DFT results

| Compound | Space group | System | Theory | Remark | Result | measured |
|---|---|---|---|---|---|---|
| TlBi2F7 | P21/c | (001) surface | r²SCAN | perhaps lowered by a distortion | surface energy 0.22 J/m2 | - |
| CsLiCd3S4 | Cm | no spin | r2SCANh | - | calculated band gap 2.76 eV | - |
| SrCaCuGe3 | Fmmm | - | derived from r2SCAN and from the RPA on formation and cohesion (on r2SCAN's orbitals) | - | excess of the RPA's formation energy over the functional's 0.054 eV per atom | - |
| Zr3Co8In | P3m1 | - | r²SCAN | - | density 8.54 g/cm³; energy above competing phases 53 meV/atom; cohesive energy 4.96 eV/atom; states at Fermi level 0.96 per eV per atom | - |
| geikielite (MgTiO3) | R-3 | - | r²SCAN | - | density 3.90 g/cm³; energy above competing phases -20 meV/atom; cohesive energy 6.22 eV/atom | density = 3.85 g/cm³ |
| Zr2MnFe3 | P63/mmc | (10-13) facet | r²SCAN | - | surface energy 2.23 J/m2 | - |
| L12 TaRh3 | - | (110) facet | r²SCAN | - | work function 4.26 eV | - |
| MgCN2 | R-3m | - | r²SCAN | - | density 2.46 g/cm³; energy above competing phases -317 meV/atom; cohesive energy 5.48 eV/atom | - |
| HfZr2N4 | I-42d | - | r²SCAN | - | shear modulus 113 GPa; Young's modulus 285 GPa | - |
| NiAs-type CuSn | P63/mmc | - | r²SCAN | - | shear modulus 42 GPa; Young's modulus 109 GPa | - |
| Er2Cu(SO4)2(TeO3)2 | P-1 | - | r2SCAN+U | - | shear modulus 38 GPa; Young's modulus 94 GPa | - |
| Zn2SiTe4 | I-42m | - | r2SCAN+rVV10 | - | formation energy -0.33 eV/atom | - |
| MnGaAl2 | I4/mmm | - | r²SCAN | - | density 5.07 g/cm³; energy above competing phases 23 meV/atom; cohesive energy 3.49 eV/atom; states at Fermi level 0.33 per eV per atom | - |
| MgMo3S4 | P1 | - | r²SCAN | - | magnetic moment 0.00 μB/atom | - |
| CdInSbTe | R3m | - | r2SCAN+rVV10 | - | density 5.70 g/cm³; energy above competing phases 17 meV/atom; cohesive energy 2.66 eV/atom | - |
| BaCdS2 | Pnma | - | r2SCAN+rVV10 | - | formation energy -1.64 eV/atom | - |
| InAsO4·H2O | P-1 | - | derived from the RPA on the volume (on r2SCAN's orbitals) | - | density by the RPA 4.599 g/cm³ | InAsO4(H2O) (triclinic): density = 4.598 g/cm³ (calculated from X-ray cell) |
| RbEr2Cu3Se5 | Cmcm | - | r2SCAN+rVV10 | 4f moments left out | magnetic moment 0.00 μB/atom | - |
| Cu2SiSe3 | Cc | carriers: electrons | HSE | - | least vertical distance from the electrons' band to the next, near its edge, in HSE06, up to 5 eV 0.74 eV | - |
| Na3AlAs2 | Ibam | - | r²SCAN | - | shear modulus 15 GPa; Young's modulus 38 GPa | - |
| HfFeAl | Cmcm | - | r²SCAN | - | bulk modulus 133 GPa | - |
| Cu3SiO4 | P4/n | - | r2SCAN+U+rVV10 | - | twist of the spin spiral 178 ° per nm; period of the spin spiral 20 Å; angle from collinear of the spiral's nearest spins that turn 88 ° | - |
| Sr8Bi4O17 | Cm | - | GW (G0W0 from r2SCAN) | - | calculated band gap 2.35 eV | - |
| Mg2Co5GeB2 | P4/mbm | - | r²SCAN | - | bulk modulus 171 GPa | - |